DFT results

With PET-OMat-S+D3(BJ) (machine-learned potential), we obtain for a sheet of Bi2Te2Se (+2% biaxial strain in its plane) a lowest zone-centre optic mode frequency (negative when imaginary) of 37.42 cm⁻¹.

Calculations on the cadmium sulfide CdS (space group P6_3mc, #186) (in the CdSe lattice) with PET-OMAD-S (machine-learned potential) yield a lowest zone-centre optic mode frequency (negative when imaginary) of 49.86 cm⁻¹.

With SevenNet-l3i5 (machine-learned potential), we obtain for BAlAsSb (space group P3m1, #156) a lowest zone-centre optic mode frequency (negative when imaginary) of 87.95 cm⁻¹.

With SevenNet-l3i5 (machine-learned potential), we obtain for ZrSiC2 (space group R3m, #160) a lowest zone-centre optic mode frequency (negative when imaginary) of 148.3 cm⁻¹.